According to r2SCAN meta-GGA, Na2Pt3Pb5 [Cmc21] has a shear modulus G of 15 GPa and a Young's modulus of elasticity of 41 GPa.
At the r2SCAN meta-GGA level, CaRhIr(010) surface [Cmcm] shows a work function φ of 2.9 eV.
According to r2SCAN meta-GGA, Sr2SnO4 [Cmce] has a volume of 15 A^3/atom.
According to r2SCAN meta-GGA, YPt [Cmcm] has a shear modulus G of 34 GPa and a Young's modulus of elasticity of 93 GPa.
At the HSE06 hybrid DFT level, Al2Si2O7 [C2/c] shows an enthalpy of formation of -3.0 eV atom⁻¹. Experiment gives Al2Si2O7 (phase not stated) a formation enthalpy of -767.5 kcal/mol (298 K).
At the r2SCAN+rVV10 level, tetragonal thallium monosulfide [I4/mcm] shows an enthalpy of formation of -0.3 eV atom⁻¹. In experiments on it, the formation enthalpy is -52.72 kJ/mol (298 K).
According to r2SCAN+rVV10, RhIrSe3 [R-3] has a shear modulus G of 70 GPa and a Young's modulus of elasticity of 181 GPa.
According to HSE06 hybrid DFT, BaCdPF [P4/nmm] has a computed band-gap energy of 1.9 eV.
At the GGA-PBEsol level, Sm8Si4O14Te5Se [I41/amd] shows a f-electron excitation energy to the unoccupied bands in the Hubbard-I approximation of 7.2 eV.
At the r2SCAN meta-GGA level, Li5Cu3Hf2Ti2O12 [C2] shows a volume of 11 A^3/atom.
At the Meep, on r2SCAN with the gap of HSE06 level, YBiO3 [Pnma] shows a wire grid polarizer contrast ratio at 193 nm of 36.2 dB and a wire-grid transmission for the passed polarisation at 193 nm of 21 %.
At the r2SCAN meta-GGA level, BaLaMgTaN4 [P21/c] shows a volumetric mass density of 6.82 g/cm^3, a signed distance to the hull of all other phases (positive above) of 25 meV atom⁻¹ and a cohesive energy per atom of 5.69 eV atom⁻¹.